HISS+SOC run on Cd4S3Te (space group Cm), (010) facet, slab thickness = 8.5 Å finished: theoretical electronic band gap = 2.80 eV
HSE06 run on AuAg2Sn (space group P4/mmm), neutral antisite Ag on the Au sublattice, 32-atom supercell, elemental reference states (remark: doubtful: it includes the strain energy of another functional's geometry) finished: E_f = 0.16 eV
CHGNet 0.3.0+D3(BJ) (machine-learned potential) run on SnSSe (space group P63mc) finished: volume per atom = 23.5 Å3/atom
HSE06 run on Zn2STe (space group R3m), As substituting for S (site 1 of 2), 1 in 8 (remark: doubtful: it includes the strain energy of another functional's geometry) finished: substitutional energy = 2.06 eV
PET-OMat-S (machine-learned potential) run on Ca2MgPd3Sb4 (space group P-4m2), neutral Ca self-interstitial, 30-atom supercell, elemental reference states finished: E_f = 0.86 eV
HSE06 run on Sc5GeS4 (space group I4/m) finished: mean density of states in a window of roughly ±0.2 eV centred on E_F = 0.376 states/eV per atom
rVV10 run on GeSb2Te4 (space group R3m), Ti substituting for Ge, 1 in 7 finished: substitutional energy = -0.16 eV
PBEsol run on TiAl3-type TaPd3, Pd-site Pt (site 2 of 2), 1 in every 27 substituted finished: mean density of states in a window of roughly ±0.4 eV centred on E_F = 0.390 states/eV per atom